TaNbC2 (P-6, no. 174) / GGA-PBE (remark: doubtful: the cell's symmetry or starting geometry may have kept it from a lower structure) / N(E) within ~0.4 eV of EF 0.586 states/eV per atom